Crystal	Space group	Functional	Result
Ba2AuIn5	Cmcm	r²SCAN	DOS(E_F) (with SOC) 0.36 per eV per atom
PtRh9V2	P4/mmm, #123	r²SCAN	DOS(E_F) (with SOC) 0.86 per eV per atom; cohesive energy including spin-orbit coupling 5.44 eV/atom
SnInAg2S4	Pmn21, #31	r2SCAN+rVV10	DOS(E_F) (with SOC) 0.19 per eV per atom
Zn4Pt15Fe	P4/mmm, #123	r²SCAN	DOS(E_F) (with SOC) 0.85 per eV per atom; cohesive energy including spin-orbit coupling 4.72 eV/atom
GaZn2AuCa	Imm2, #44	r²SCAN	DOS(E_F) (with SOC) 0.44 per eV per atom
MoW2V3	Cmmm, #65	r²SCAN	DOS(E_F) (with SOC) 0.91 per eV per atom
Os2NiCaO8	Cmmm, #65	r2SCAN+U	DOS(E_F) (with SOC) 0.28 per eV per atom
WNb2TaSe8	Imm2, #44	r2SCAN+rVV10	DOS(E_F) (with SOC) 0.27 per eV per atom